## MgO₆RhSr₂ [I4/m], neutral O vacancy (V_O) (6-fold site), 30-atom cell
r²SCAN results
remark: not the ground state; doubtful
electronic density of states near the Fermi level (within about 0.4 eV): 0.288 states/eV per atom
spin polarization around the Fermi energy: -84.45 %
total spin moment per cell: 7 μB

## Co₅Pd₃ [I4/mmm], Zn-on-Co substitution (Zn_Co) (next to 8 Co and 4 Pd), 1 in 20
DFT-LDA results
remark: doubtful: it includes the strain energy of another functional's geometry
energy of substitution: -0.72 eV

## MgLaCuZn [F-43m], Au substituting for Mg, 1 in 8
GGA-PBEsol results
electronic density of states near the Fermi level (within about 0.4 eV): 0.547 states/eV per atom

## NaRbS₂Zn(100) slab [C2/c], 10.1 Å film
GGA-PBEsol results
electron affinity (EA): 3.19 eV

## AlCoNb₂Ru [C2/c]
PET-OMat-S (machine-learned potential) results
E_f: -0.23 eV atom⁻¹

## NbMo11Al4 [Amm2], Cd substituting for Al (next to 11 Mo and 1 Nb), 1 in 8
HSE results
energy of substitution: 2.59 eV

## Ba₄O₁₂Sn₃Sr [Im3̄m], neutral interstitial H atom (Hᵢ), 40-atom cell, from the pure elements
vdW-DF-C09 results
remark: doubtful: it includes the strain energy of another functional's geometry
energy of formation: -1.57 eV

## Bi₂La₃S [P3̄m1], Se-on-S substitution (Se_S), 1 in 4
r²SCAN+SOC results
electronic density of states near the Fermi level (within about 0.4 eV): 0.374 states/eV per atom

## AsGa₆P₃Sb₂ [P3m1], Sn-on-Sb substitution (Sn_Sb) (site 2 of 2), 1 in 6
r²SCAN results
lattice parameter a: 4.023 Å
unit cell dimension c: 20.00 Å
average distance from the dopant site to its 4 nearest neighbors: 2.561 Å
volume change per atom: -0.309 %

## InAl3PAs3 [P3m1], S substituting for P (next to 3 Al and 1 In), 1 in 6
DFT-LDA results
remark: doubtful: it includes the strain energy of another functional's geometry
energy of substitution: 0.21 eV

## spinel S₂Ti
r²SCAN results
lattice parameter a: 9.815 Å

## Fe2Pt2Ni5 [C2/m]
EAM (force field) results
remark: without LO-TO splitting
highest Γ-point phonon frequency: 290 cm^-1